[PET-OMat-S (machine-learned potential)] RbAg3Se2 (space group P-3m1, no. 164), As at the Se position, 1 in 12: energy of substitution = 1.75 eV
[r2SCAN+SOC] Ti3B4 (space group C2/m, no. 12), Ag at the Ti position (7-fold site), 1 in 15 (remark: doubtful: it includes the strain energy of another functional's geometry): energy of substitution = 3.63 eV
[GGA-PBEsol] Ti4Pt3NiGe4 (space group P-4m2), As substituting for Ge (4-fold site), 1 in 16: energy of substitution = 0.51 eV
[MACE-MPA-0 (machine-learned potential)] SrCa2ZnN (space group Pmmm, no. 47), C at the N position, 1 in 6: energy of substitution = 3.15 eV
[LDA] Ga2Se2Te (space group I41md, no. 109), Hg at the Ga position, 1 in 16 (remark: doubtful: it includes the strain energy of another functional's geometry): energy of substitution = 1.53 eV
[GGA-PBEsol] hcp Ag (space group P63/mmc, no. 194), substitutional Hf dopant, 1 in 36 (remark: doubtful): energy of substitution = 0.11 eV
[r²SCAN] Tl2InTiCl6 (space group R-3, no. 148), Mn at the Ti position, 1 in 4: energy of substitution = 1.43 eV
[GGA-PBEsol] MnCo3Ga4 (space group P4/mmm), Fe substituting for Co (8-fold site), 1 in 12: energy of substitution = 0.31 eV
[HSE06] SrPd3P (space group Pm, no. 6), C at the P position, 1 in 6 (remark: doubtful: it includes the strain energy of another functional's geometry): energy of substitution = 3.66 eV
[r²SCAN] Al8P7As (space group Amm2, no. 38), Hg at the Al position (site 6 of 6), 1 in 16: energy of substitution = 2.66 eV
[MACE-MPA-0 (machine-learned potential)] Y8CP3S4 (space group R-3m, no. 166), Lu at the Y position (next to 1 C, 2 P and 3 S), 1 in 16: energy of substitution = 0.13 eV
[r2SCAN+SOC] BaPd5 (space group P6/mmm, no. 191), Cd at the Pd position (6-fold site), 1 in 30 (remark: doubtful: it includes the strain energy of another functional's geometry): energy of substitution = -0.76 eV
[GGA-PBEsol] Ag2PO4 (space group Fddd, no. 70), S at the P position, 1 in 6: energy of substitution = 2.37 eV
[MACE-MPA-0 (machine-learned potential)] Heusler MnFe2Si, Co at the Fe position, 1 in 16: energy of substitution = -0.32 eV
[r²SCAN] Nb2AsP (space group C2), C substituting for P (site 2 of 2), 1 in 9: energy of substitution = 2.79 eV
[r2SCAN+D3(BJ)] Zr3Au2Al (space group Fd-3m), Cu substituting for Au, 1 in 8: energy of substitution = 0.70 eV
[optB86b-vdW] Pb2Bi2S3Po2 (space group P-3m1, no. 164), Se at the Po position, 1 in 8 (remark: doubtful: it includes the strain energy of another functional's geometry): energy of substitution = -0.43 eV
[HSE06] B2 PdAl, Cu at the Al position, 1 in 16 (remark: doubtful): energy of substitution = 0.79 eV
[HSE06] Pb8Se3Te5 (space group P2/m, no. 10), Sb at the Te position (site 1 of 3), 1 in 10 (remark: doubtful): energy of substitution = 1.51 eV
[HSE06] Zr3Ir4 (space group R-3), Au substituting for Ir (14-fold site), 1 in 16 (remark: doubtful: it includes the strain energy of another functional's geometry): energy of substitution = 0.12 eV
[r²SCAN] CaMgIn (space group I4/mmm, no. 139), Zn at the Mg position, 1 in 10: energy of substitution = 0.21 eV
[r2SCAN+rVV10] Ca4Au3Sb (space group I4/mmm, no. 139), Pt at the Au position (14-fold site), 1 in 12 (remark: doubtful: it includes the strain energy of another functional's geometry): energy of substitution = 0.14 eV
[MACE-MPA-0 (machine-learned potential)] MAX-phase Mo2GaC, B at the C position, 1 in 8: energy of substitution = -0.52 eV
[r²SCAN] ZrTiTa2N4 (space group Pmm2, no. 25), Mo at the Ti position, 1 in 4: energy of substitution = 2.81 eV
[GGA-PBEsol] TiS (space group P63/mmc), Pt substituting for Ti, 1 in 18: energy of substitution = 3.59 eV
[r2SCAN+SOC] purple plague (AuAl2) (space group Fm-3m, no. 225), Na at the Al position, 1 in 32 (remark: doubtful): energy of substitution = 1.39 eV
[GAM] Zr6C2N (space group P-31m, no. 162), Nb at the Zr position, 1 in 18 (remark: doubtful: it includes the strain energy of another functional's geometry): energy of substitution = 0.39 eV
[vdW-DF3-opt1] Ga6N3P2As (space group C222, no. 21), Se at the P position, 1 in 4: energy of substitution = 0.51 eV
[optB88-vdW] molybdenite (MoS2) (space group P63/mmc, no. 194), Pt at the Mo position, 1 in 8 (remark: doubtful: it includes the strain energy of another functional's geometry): energy of substitution = 4.49 eV
[PET-OMat-S (machine-learned potential)] Ca5Ag2Al (space group Fmmm, no. 69), Sn at the Al position, 1 in 4: energy of substitution = -1.33 eV
[rev-vdW-DF2] Ti3Rh2Au (space group P4/mmm, no. 123), Nb at the Ti position (next to 8 Rh and 4 Ti), 1 in 12 (remark: doubtful: it includes the strain energy of another functional's geometry): energy of substitution = 1.02 eV
[GGA-PBEsol] Ti3IrCo2 (space group P4/mmm, no. 123), Pd at the Co position, 1 in 8 (remark: doubtful): energy of substitution = -0.02 eV